Al(CH2CHCH2)(CH3)2 adsorbed on NiAl(110) exposing both Al and Ni atoms
functional: rev-vdW-DF2
nearest surface Ni distance from adsorbate Al: 2.65 Å
shortest bond from adsorbate Al to surface Al: 2.70 Å
nearest surface Ni distance from adsorbate C: 2.10 Å
nearest surface Al distance from adsorbate C: 2.22 Å
longest C–C bond in the adsorbed species: 1.49 Å
longest intra-adsorbate Al-C bond length: 2.29 Å